DFT results

| Compound | Space group | Case | Functional | Ionization potential (IP) [eV] |
|---|---|---|---|---|
| SnGeN$_2$(010) slab | Ima2, #46 | film thickness 11.5 Å | DFT (r2SCAN) | 4.59 |